| Compound | Case | Method | Remark | Onset of the O K-edge absorption (where the cross-section reaches 0.25 Mb) [eV] | Centroid of the O K-edge absorption (over 528 to 548 eV) [eV] | Peak energy of the O K-edge absorption (1st of 3 peaks) [eV] | Peak energy of the O K-edge absorption (2nd of 3 peaks) [eV] | Peak energy of the O K-edge absorption (3rd of 3 peaks) [eV] |
|---|---|---|---|---|---|---|---|---|
| amorphous In-Zn oxide (In:Zn = 2:1) | O atom (neighbours In at 2.00 Å (which has 4 O), In at 2.12 Å (6 O), In at 2.16 Å (6 O); 2.0 Å from the defect) at an O vacancy (charge +2; the missing O was bonded to 3 In and 1 Zn; nearest metals In at 2.0 Å, Zn at 2.4 Å, In at 2.5 Å, In at 2.6 Å and Zn at 3.2 Å), 1 eV broadening, energy scale calibrated to ZnO's measured peak | r²SCAN with a full core hole | such values missed their lab check; a learned potential made the glass | 530.86 | 538.23 | 533.5 | 536.6 | 538.9 |